Simulation summary

amorphous silicon strontium magnesium lanthanum oxynitride (Sr/(Si+Sr+Mg+La) = 0.31, Mg/(Si+Sr+Mg+La) = 0.22, La/(Si+Sr+Mg+La) = 0.09, N/(N+O) = 0.07) was studied in r²SCAN (remark: a learned potential made the glass), where its formation energy per atom (ΔE$_{f}$) equals -3.009 eV/atom.